Computed values

- gas-phase ligand exchange PtH2(CH3)Cp + AlH3 → PtH3Cp + AlH2(CH3): ωB97X-D3(BJ) interatomic distance R(Pt-H) of the newly created bond in the first product 1.55 angstrom, BO_Mayer(Pt–H) of the new bond in product 1 0.88, charge on Pt in the first product from Hirshfeld population analysis 0.25 e, interatomic distance R(Al-C) of the newly created bond in the second product 1.95 angstrom, Mayer's bond order for the new aluminum-carbon bond in the second-listed product 1.07, Al Hirshfeld charge (product 2) 0.52 e
- the gas-phase ligand exchange Pt(CH3)2(cod) + GeH4 → PtH(CH3)(cod) + GeH3CH3, cod: 1,5-cyclooctadiene: ωB97X-D3(BJ) interatomic distance R(Pt-H) of the newly created bond in the first product 1.59 angstrom, BO_Mayer(Pt–H) of the new bond in product 1 0.92, charge on Pt in the first product from Hirshfeld population analysis 0.27 e, interatomic distance R(Ge-C) of the newly created bond in the second product 1.95 angstrom, Mayer's bond order for the new germanium-carbon bond in the second-listed product 1.06, Ge Hirshfeld charge (product 2) 0.28 e